DFT results

tetragonal cesium tin fluoride CsSn2F5 (I4/mmm, #139) by WC → lowest ω_opt(Γ) (< 0 if imaginary) 68.81 1/cm